compound; symmetry; method; result
AgB2S4O16; P-1; r²SCAN; "n-type DOS effective mass 8.4 mₑ; conduction band effective density of states N_c at 300 K 6.1e+20 cm^-3; effective mass (holes) 11 mₑ; effective hole mass for density of states calculations 6.4 mₑ; effective density of states in the valence band at 300 K 4.1e+20 cm^-3; splitting between the top valence band and the next same-spin band 0.22 eV"
MgZr4SnC2; P-6m2; r²SCAN; formation energy per atom -0.71 eV per atom